Experimentally, HgTe (zincblende, F-43m) has a bulk modulus of 43 GPa. At the PBEsol level, rock-salt mercury telluride (Fm-3m, No. 225) shows a compression modulus of 60 GPa.